TaNbW2Se8 (P-6m2), -1.5% uniaxial strain parallel to [11-20]; r2SCAN+D3(BJ); cell length c 25.95 Å; mass density 8.349 g cm⁻³; mean nearest-neighbour distance 2.553 Å; shortest bond length from Se to its first coordination sphere 2.537 Å; maximum first-shell Se–neighbour separation r_max 2.582 Å; mean strain normal to the load axis 0.292 %
Si2GeSn (R3m), (10-10) in-plane biaxial strain of +1.5%; DFT-PBE; cell length c 20.64 Å; mass density 4.055 g cm⁻³; mean nearest-neighbour distance 2.491 Å; shortest bond length from Ge to its first coordination sphere 2.446 Å; maximum first-shell Ge–neighbour separation r_max 2.607 Å; (10-10) out-of-plane strain -0.901 %
tetragonal rutile tin dioxide, -2% uniaxial strain parallel to [100]; DFT-PBEsol; cell length c 3.224 Å; mass density 6.865 g cm⁻³; mean nearest-neighbour distance 2.061 Å; shortest bond length from O to its first coordination sphere 2.061 Å; maximum first-shell O–neighbour separation r_max 2.073 Å; mean strain normal to the load axis 0.757 % [measured: unstrained SnO2 (rutile type, P42/mnm): a = 4.72, c = 3.16 Å; unstrained SnO2 (rutile, P42/mnm): density = 6.85 g/cm³]
Ba2NiCrO6 (P4/mmm); DFT-PBEsol (remark: doubtful); cell length c 8.657 Å; mean distance between the nickel site and the 6 closest atoms 2.113 Å